As2Sc5 in C2/c, monoclinic by r2SCAN => Sc 3d PDOS at E_F (states/eV/Sc atom) 0.97, As 4s PDOS at E_F (states/eV/As atom) 0.008, As 4p PDOS at E_F (states/eV/As atom) 0.068